Q: What does r²SCAN give for amorphous Ge37As6Se37Te20 (remark: a learned potential made the glass)?
A: The static dielectric constant ε0 is 16.8.

Task: estimate the r²SCAN result for a-Si–Zr–O–N (37.9 at.% Si, 2 at.% Zr, 21.1 at.% O and 39.1 at.% N) (remark: a learned potential made the glass).
Answer: static dielectric constant ε0 7.82

Q: What does r²SCAN give for a-Al–Si–O–N (18.9 at.% Al, 18.9 at.% Si, 54.8 at.% O and 7.5 at.% N) (remark: a learned potential made the glass)?
A: The static dielectric constant ε0 is 6.69.

Task: estimate the r²SCAN result for a-Ta–Ge–O (23.5 at.% Ta, 5.9 at.% Ge and 70.6 at.% O) (remark: a learned potential made the glass).
Answer: static dielectric constant ε0 16.2